cubic SnMg6O8 [Fm-3m, cubic] was studied in r²SCAN, where its static relative permittivity equals 9.7.